{"formula": "Y2IrSi", "sg": "Amm2", "case": "(010) surface, 8.3 Å film", "xc": "r2SCAN+D3(BJ)-ATM+SOC", "average DOS within approximately ±0.2 eV of the Fermi level [states/eV per atom]": 0.726}